PBEsol run on perovskite (SrZrO3)_8 containing 2 substitutional Sn at Zr positions, single quasi-random supercell, zero stress (remark: not checked against measurements) finished: E − 0.75 E(perovskite SrZrO3) − 0.25 E(perovskite SrSnO3) = -29.4 meV per formula unit